GGA-PBEsol gives ordered Hf0.5Zr1.5Pd [P4mm] (P = 8 GPa) an atomic volume of 18.3 Å³ per atom.

OFR2 predicts that Al1 C1 Nb3 [Pm-3m] has a ΔHf of -0.24 eV per atom.

HSE gives Ag1 Ni1 Ti2 [P4/mmm] (cell parameters taken from Sc2NiAg) a magnetic moment per atom of 0.90 μB/atom.

HSE predicts that Au1 Zn5 [P-62m] (P = 5 GPa) has a D(E) averaged from about 0.2 eV below to about 0.2 eV above EF of 0.137 states/eV per atom.